Q: What does r²SCAN+rVV10 give for K2Sb4S7 (C2/c)?
A: The max. principal κ_L (300 K, BTE, r2SCAN) is 0.91 W m⁻¹ K⁻¹.

Task: estimate the r²SCAN result for ScHfPd₆ (P6₃/mmc, no. 194).
Answer: median-to-maximum ratio of the plasma frequencies along the three principal axes 0.86, fraction of incident solar radiation absorbed by a flat surface 48 %, visible light transmittance of a film 200 nm thick 0.00 %, plasmonic quality factor −ε_1/ε_2 at 555 nm 0.00, optical reflectance for 555 nm light 55 % and difference in %R between polarizations (λ = 555 nm) 1 points

Task: estimate the Meep, on r²SCAN result for Ba₄BiO₆ (R-3c, no. 167).
Answer: WGP extinction ratio at 365 nm 1.7 dB and wire grid polarizer transmission (365 nm) 92 %

Task: estimate the Boltzmann equation in r²SCAN result for ilmenite iron titanium trioxide (R-3, no. 148).
Answer: Wigner coherence term as a fraction of the total lattice thermal conductivity at 300 K (r2SCAN, Boltzmann transport) 11.39 % and average phonon broadening relative to mode frequency at 300 K from the BTE with the r2SCAN functional 3.24 %